Within r²SCAN, an O atom (bonded to 2 In and 1 Ga; 2.68 Å from the defect) at an O vacancy holding one H (charge -1; as H on metal; the missing O was bonded to 1 In, 1 Ga and 2 Zn; nearest metals Zn at 2.1 Å, In at 2.3 Å, Zn at 2.3 Å, Ga at 2.5 Å and Ga at 3.4 Å) in amorphous multicomponent oxide with In, Ga and Zn cations in a mole ratio of 1:1:2 (remark: not checked against measurements; a learned potential made the glass; metals trap two of the electrons, and in HSE06 such forms are almost never as stable as charge +1; includes a lasting rearrangement of the glass; without the cell's charged background, about 0.2 eV higher per unit of positive charge; with the core hole its sign may differ) is found to have an initial-state O 1s core-level shift (CLS) from the mean O binding energy in the defect-free film of -0.16 eV and an O 1s binding energy shift in the initial-state approximation, relative to the same atom without the defect of -0.25 eV.
An O atom (bonded to 2 In and 1 Ga; 3.34 Å from the defect) at interstitial H (charge +1; as a hydroxyl; nearest metals Ga at 2.4 Å, In at 2.6 Å, Zn at 2.8 Å, Ga at 3.2 Å and Zn at 3.3 Å) in amorphous InGaZnO4 of low density (4.75 g/cm³) was studied in r²SCAN (remark: not checked against measurements; a learned potential made the glass; without the cell's charged background, about 0.2 eV higher per unit of positive charge; with the core hole its sign may differ), where its initial-state O 1s core-level shift (CLS) from the mean O binding energy in the defect-free film equals -0.12 eV and its O 1s binding energy shift in the initial-state approximation, relative to the same atom without the defect equals 0.20 eV.
Within r²SCAN, an O atom (bonded to 2 In and 1 Zn; 3.20 Å from the defect) at an O vacancy (charge +2; the missing O was bonded to 2 In, 1 Ga and 1 Zn; nearest metals In at 2.1 Å, Zn at 2.4 Å, Ga at 2.4 Å, In at 2.7 Å and In at 3.5 Å) in amorphous multicomponent oxide with In, Ga and Zn cations in a mole ratio of 2:1:1 (remark: not checked against measurements; a learned potential made the glass; the structure isn't a minimum in HSE06; without the cell's charged background, about 0.2 eV higher per unit of positive charge; with the core hole its sign may differ) is found to have an initial-state O 1s core-level shift (CLS) from the mean O binding energy in the defect-free film of 0.10 eV and an O 1s binding energy shift in the initial-state approximation, relative to the same atom without the defect of 0.30 eV.
Within r²SCAN, an O atom (bonded to 2 In and 1 Ga; 3.08 Å from the defect) at an O vacancy (charge +2; the missing O was bonded to 4 In; nearest metals In at 2.0 Å, In at 2.3 Å, In at 2.4 Å, In at 2.4 Å and Ga at 3.3 Å) in amorphous multicomponent oxide with In, Ga and Zn cations in a mole ratio of 3:1:2 (remark: not checked against measurements; a learned potential made the glass; includes a lasting rearrangement of the glass; without the cell's charged background, about 0.2 eV higher per unit of positive charge; with the core hole its sign may differ) is found to have an initial-state O 1s core-level shift (CLS) from the mean O binding energy in the defect-free film of 0.13 eV and an O 1s binding energy shift in the initial-state approximation, relative to the same atom without the defect of 0.04 eV.
Within r²SCAN, an O atom (bonded to 2 In and 1 Ga; 2.22 Å from the defect) at interstitial H (charge -1; as a hydroxyl; nearest metals In at 2.4 Å, In at 2.5 Å, In at 2.6 Å, Ga at 2.8 Å and In at 3.1 Å) in amorphous In-Ga-O with In:Ga = 2:1 (remark: not checked against measurements; a learned potential made the glass; the structure isn't a minimum in HSE06; it may ionize in a larger cell; metals trap two of the electrons, and in HSE06 such forms are almost never as stable as charge +1; without the cell's charged background, about 0.2 eV higher per unit of positive charge; with the core hole its sign may differ) is found to have an initial-state O 1s core-level shift (CLS) from the mean O binding energy in the defect-free film of -0.51 eV and an O 1s binding energy shift in the initial-state approximation, relative to the same atom without the defect of -0.15 eV.
An O atom (of a hydroxyl; neighbours Zn at 2.03 Å (which has 5 O), In at 2.15 Å (5 O), In at 2.30 Å (6 O); H at 0.966 Å; 0.97 Å from the defect) at an O vacancy holding two H (charge +2; as one H on metal and a hydroxyl; the missing O was bonded to 4 In and 1 Zn; nearest metals Zn at 2.0 Å, In at 2.3 Å, In at 2.6 Å, In at 2.7 Å and In at 2.8 Å) in amorphous In-Zn-O with In:Zn = 5:1 was studied in r²SCAN (remark: not checked against measurements; a learned potential made the glass; without the cell's charged background, about 0.2 eV higher per unit of positive charge; with the core hole its sign may differ), where its initial-state O 1s core-level shift (CLS) from the mean O binding energy in the defect-free film equals 0.93 eV and its O 1s binding energy shift in the initial-state approximation, relative to the same atom without the defect equals 1.79 eV.
An O atom (bonded to 1 In, 1 Ga and 1 Zn; 3.77 Å from the defect) at an O vacancy (charge +2; the missing O was bonded to 1 In, 1 Ga and 1 Zn; nearest metals Ga at 1.9 Å, In at 2.1 Å, Zn at 2.3 Å, Zn at 3.2 Å and Zn at 3.3 Å) in amorphous multicomponent oxide with In, Ga and Zn cations in a mole ratio of 1:1:4 was studied in r²SCAN (remark: not checked against measurements; a learned potential made the glass; includes a lasting rearrangement of the glass; without the cell's charged background, about 0.2 eV higher per unit of positive charge; with the core hole its sign may differ), where its initial-state O 1s core-level shift (CLS) from the mean O binding energy in the defect-free film equals 0.03 eV and its O 1s binding energy shift in the initial-state approximation, relative to the same atom without the defect equals -0.22 eV.
Interstitial H (charge +1) in amorphous multicomponent oxide with In, Ga and Zn cations in a mole ratio of 5:1:3 was studied in r²SCAN (remark: not checked against measurements; a learned potential made the glass; without the cell's charged background, about 0.2 eV higher per unit of positive charge; with the core hole its sign may differ; some sites aren't minima in HSE06; some sites include a lasting rearrangement of the glass), where its O 1s core-level shift ΔE_B in the initial-state approximation, averaged over O within 4 Å of the defect excluding hydroxyl groups and referenced to those atoms without the defect (mean value for 16 sites) equals 0.08 eV, its O 1s core-level shift ΔE_B in the initial-state approximation, averaged over O within 4 Å of the defect excluding hydroxyl groups and referenced to those atoms without the defect (lowest value among 16 sites) equals -0.13 eV and its ΔBE(O 1s) (initial state, with defect minus without for the same atoms, mean over non-OH O at r ≤ 4 Å from the defect, max over 16 sites) equals 0.16 eV.
An O atom (bonded to 3 Ga; 2.31 Å from the defect) at interstitial H (charge -1; as H on metal; nearest metals Ga at 1.6 Å, Ga at 1.9 Å, Ga at 2.8 Å, Ga at 2.9 Å and Ga at 2.9 Å) in Ga2O3 (amorphous) was studied in r²SCAN (remark: not checked against measurements; a learned potential made the glass; usually not the lowest form at this charge; without the cell's charged background, about 0.2 eV higher per unit of positive charge; with the core hole its sign may differ), where its initial-state O 1s core-level shift (CLS) from the mean O binding energy in the defect-free film equals -0.05 eV and its O 1s binding energy shift in the initial-state approximation, relative to the same atom without the defect equals 0.13 eV.
An O atom (bonded to 4 In; 2.34 Å from the defect) at interstitial H (charge -1; as a hydroxyl; nearest metals In at 2.5 Å, In at 2.5 Å, In at 2.6 Å, In at 2.8 Å and In at 2.8 Å) in In2O3 (amorphous) was studied in r²SCAN (remark: not checked against measurements; a learned potential made the glass; it may ionize in a larger cell; metals trap two of the electrons, and in HSE06 such forms are almost never as stable as charge +1; includes a lasting rearrangement of the glass; without the cell's charged background, about 0.2 eV higher per unit of positive charge; with the core hole its sign may differ), where its initial-state O 1s core-level shift (CLS) from the mean O binding energy in the defect-free film equals 0.35 eV and its O 1s binding energy shift in the initial-state approximation, relative to the same atom without the defect equals -0.06 eV.
Within r²SCAN, an O atom (bonded to 2 In, 1 Ga and 1 Zn; 3.41 Å from the defect) at interstitial H (charge -1; as a hydroxyl; nearest metals Zn at 2.5 Å, In at 2.7 Å, In at 2.7 Å, In at 2.9 Å and Ga at 3.1 Å) in amorphous multicomponent oxide with In, Ga and Zn cations in a mole ratio of 4:2:3 (remark: not checked against measurements; a learned potential made the glass; it may ionize in a larger cell; metals trap two of the electrons, and in HSE06 such forms are almost never as stable as charge +1; without the cell's charged background, about 0.2 eV higher per unit of positive charge; with the core hole its sign may differ) is found to have an initial-state O 1s core-level shift (CLS) from the mean O binding energy in the defect-free film of 0.45 eV and an O 1s binding energy shift in the initial-state approximation, relative to the same atom without the defect of -0.20 eV.
An O atom (bonded to 3 In and 1 Zn; 2.63 Å from the defect) at interstitial H (charge -1; as H on metal; nearest metals In at 1.8 Å, Zn at 1.9 Å, In at 2.5 Å, In at 2.8 Å and Zn at 2.8 Å) in amorphous In-Zn oxide (In:Zn = 1:1) was studied in r²SCAN (remark: not checked against measurements; a learned potential made the glass; usually not the lowest form at this charge; without the cell's charged background, about 0.2 eV higher per unit of positive charge; with the core hole its sign may differ), where its initial-state O 1s core-level shift (CLS) from the mean O binding energy in the defect-free film equals -0.17 eV and its O 1s binding energy shift in the initial-state approximation, relative to the same atom without the defect equals -0.12 eV.
Within r²SCAN, an O atom (bonded to 2 In and 2 Zn; 2.78 Å from the defect) at an O vacancy holding two H (charge +2; as one H on metal and a hydroxyl; the missing O was bonded to 2 In and 2 Zn; nearest metals Zn at 1.9 Å, In at 2.0 Å, In at 2.3 Å, Zn at 3.0 Å and Zn at 3.5 Å) in amorphous In-Zn-O with In:Zn = 1:2 (remark: not checked against measurements; a learned potential made the glass; without the cell's charged background, about 0.2 eV higher per unit of positive charge; with the core hole its sign may differ) is found to have an initial-state O 1s core-level shift (CLS) from the mean O binding energy in the defect-free film of 0.18 eV and an O 1s binding energy shift in the initial-state approximation, relative to the same atom without the defect of 0.24 eV.
Within r²SCAN, an O atom (bonded to 2 In and 1 Zn; to 2 In and 2 Zn without the defect; 3.73 Å from the defect) at interstitial H (charge +1; as a hydroxyl; nearest metals Zn at 2.5 Å, Zn at 2.6 Å, In at 2.7 Å, In at 3.0 Å and Zn at 3.3 Å) in amorphous In-Ga-Zn oxide (In:Ga:Zn = 5:1:6) (remark: not checked against measurements; a learned potential made the glass; without the cell's charged background, about 0.2 eV higher per unit of positive charge; with the core hole its sign may differ) is found to have an initial-state O 1s core-level shift (CLS) from the mean O binding energy in the defect-free film of 0.11 eV and an O 1s binding energy shift in the initial-state approximation, relative to the same atom without the defect of -0.17 eV.
Within r²SCAN, an O atom (bonded to 4 In; 3.26 Å from the defect) at an O vacancy (charge 0; the missing O was bonded to 2 In, 1 Ga and 1 Zn; nearest metals Zn at 1.7 Å, Ga at 1.7 Å, In at 2.6 Å, In at 3.0 Å and In at 3.7 Å) in amorphous multicomponent oxide with In, Ga and Zn cations in a mole ratio of 3:2:1 (remark: not checked against measurements; a learned potential made the glass; with the core hole its sign may differ) is found to have an initial-state O 1s core-level shift (CLS) from the mean O binding energy in the defect-free film of -0.42 eV and an O 1s binding energy shift in the initial-state approximation, relative to the same atom without the defect of 0.03 eV.
An O atom (bonded to 3 Ga; 2.98 Å from the defect) at an O vacancy (charge 0; the missing O was bonded to 2 Ga and 1 Zn; nearest metals Ga at 1.5 Å, Ga at 1.6 Å, Zn at 2.1 Å, Zn at 3.4 Å and Ga at 3.5 Å) in amorphous In-Ga-Zn oxide (In:Ga:Zn = 1:2:1) was studied in r²SCAN (remark: not checked against measurements; a learned potential made the glass; with the core hole its sign may differ), where its initial-state O 1s core-level shift (CLS) from the mean O binding energy in the defect-free film equals 0.17 eV and its O 1s binding energy shift in the initial-state approximation, relative to the same atom without the defect equals -0.15 eV.
Within r²SCAN, an O atom (bonded to 4 Zn; 3.35 Å from the defect) at an O vacancy (charge 0; the missing O was bonded to 1 Ga and 2 Zn; nearest metals Ga at 1.5 Å, Zn at 1.6 Å, Zn at 2.6 Å, Ga at 2.9 Å and Zn at 3.7 Å) in amorphous multicomponent oxide with In, Ga and Zn cations in a mole ratio of 1:3:6 (remark: not checked against measurements; a learned potential made the glass; includes a lasting rearrangement of the glass; with the core hole its sign may differ) is found to have an initial-state O 1s core-level shift (CLS) from the mean O binding energy in the defect-free film of -0.11 eV and an O 1s binding energy shift in the initial-state approximation, relative to the same atom without the defect of -0.10 eV.
Within r²SCAN, an O atom (bonded to 1 In and 2 Ga; 3.15 Å from the defect) at an O vacancy (charge +2; the missing O was bonded to 1 In and 2 Ga; nearest metals Ga at 1.7 Å, Ga at 2.1 Å, In at 2.8 Å, Zn at 3.0 Å and Ga at 3.4 Å) in amorphous In-Ga-Zn oxide (In:Ga:Zn = 1:4:1) (remark: not checked against measurements; a learned potential made the glass; without the cell's charged background, about 0.2 eV higher per unit of positive charge; with the core hole its sign may differ) is found to have an initial-state O 1s core-level shift (CLS) from the mean O binding energy in the defect-free film of 0.45 eV and an O 1s binding energy shift in the initial-state approximation, relative to the same atom without the defect of -0.09 eV.
Within r²SCAN, an O atom (bonded to 3 In and 1 Zn; 2.69 Å from the defect) at an O vacancy (charge +2; the missing O was bonded to 3 In and 1 Ga; nearest metals Ga at 2.1 Å, In at 2.5 Å, In at 2.5 Å, In at 2.7 Å and In at 3.3 Å) in amorphous multicomponent oxide with In, Ga and Zn cations in a mole ratio of 3:1:1 (remark: not checked against measurements; a learned potential made the glass; without the cell's charged background, about 0.2 eV higher per unit of positive charge; with the core hole its sign may differ) is found to have an initial-state O 1s core-level shift (CLS) from the mean O binding energy in the defect-free film of 0.55 eV and an O 1s binding energy shift in the initial-state approximation, relative to the same atom without the defect of 0.35 eV.
An O atom (bonded to 1 Ga and 2 Zn; 3.32 Å from the defect) at interstitial H (charge -1; as a hydroxyl; nearest metals Zn at 2.4 Å, Zn at 2.5 Å, Zn at 2.8 Å, In at 2.9 Å and Ga at 2.9 Å) in amorphous multicomponent oxide with In, Ga and Zn cations in a mole ratio of 1:3:2 was studied in r²SCAN (remark: not checked against measurements; a learned potential made the glass; metals trap two of the electrons, and in HSE06 such forms are almost never as stable as charge +1; without the cell's charged background, about 0.2 eV higher per unit of positive charge; with the core hole its sign may differ), where its initial-state O 1s core-level shift (CLS) from the mean O binding energy in the defect-free film equals -0.72 eV and its O 1s binding energy shift in the initial-state approximation, relative to the same atom without the defect equals -0.01 eV.
An O atom (bonded to 2 In and 2 Ga; to 1 In and 2 Ga without the defect; 3.51 Å from the defect) at an O vacancy holding one H (charge +1; as H on metal; the missing O was bonded to 1 In and 2 Ga; nearest metals Ga at 1.8 Å, Ga at 2.2 Å, In at 2.3 Å, In at 3.2 Å and Ga at 3.2 Å) in amorphous In-Ga-O with In:Ga = 3:1 was studied in r²SCAN (remark: not checked against measurements; a learned potential made the glass; without the cell's charged background, about 0.2 eV higher per unit of positive charge; with the core hole its sign may differ), where its initial-state O 1s core-level shift (CLS) from the mean O binding energy in the defect-free film equals 0.57 eV and its O 1s binding energy shift in the initial-state approximation, relative to the same atom without the defect equals 0.15 eV.
Within r²SCAN, an O atom (bonded to 4 In; 3.21 Å from the defect) at an O vacancy holding one H (charge -1; as H on metal; the missing O was bonded to 3 In and 1 Zn; nearest metals Zn at 1.8 Å, In at 1.8 Å, In at 2.2 Å, Zn at 2.9 Å and In at 3.2 Å) in amorphous In-Zn oxide (In:Zn = 2:1) (remark: not checked against measurements; a learned potential made the glass; it may ionize in a larger cell; metals trap two of the electrons, and in HSE06 such forms are almost never as stable as charge +1; without the cell's charged background, about 0.2 eV higher per unit of positive charge; with the core hole its sign may differ) is found to have an initial-state O 1s core-level shift (CLS) from the mean O binding energy in the defect-free film of -0.07 eV and an O 1s binding energy shift in the initial-state approximation, relative to the same atom without the defect of 0.12 eV.
An O atom (bonded to 3 Ga; 3.19 Å from the defect) at an O vacancy holding two H (charge +2; as one H on metal and a hydroxyl; the missing O was bonded to 2 Ga and 2 Zn; nearest metals Ga at 1.8 Å, Zn at 2.6 Å, Zn at 2.9 Å, Ga at 3.0 Å and Zn at 3.1 Å) in amorphous Ga-Zn-O with Ga:Zn = 1:1 was studied in r²SCAN (remark: not checked against measurements; a learned potential made the glass; without the cell's charged background, about 0.2 eV higher per unit of positive charge; with the core hole its sign may differ), where its initial-state O 1s core-level shift (CLS) from the mean O binding energy in the defect-free film equals 0.70 eV and its O 1s binding energy shift in the initial-state approximation, relative to the same atom without the defect equals -0.07 eV.
Within r²SCAN, an O atom (bonded to 2 Ga and 1 Zn; 3.85 Å from the defect) at an O vacancy holding two H (charge 0; as two H on metals; the missing O was bonded to 1 In and 2 Ga; nearest metals Ga at 1.8 Å, In at 2.1 Å, Ga at 2.5 Å, Zn at 3.3 Å and Ga at 3.4 Å) in amorphous multicomponent oxide with In, Ga and Zn cations in a mole ratio of 2:3:1 (remark: not checked against measurements; a learned potential made the glass; with the core hole its sign may differ) is found to have an initial-state O 1s core-level shift (CLS) from the mean O binding energy in the defect-free film of -0.15 eV and an O 1s binding energy shift in the initial-state approximation, relative to the same atom without the defect of -0.02 eV.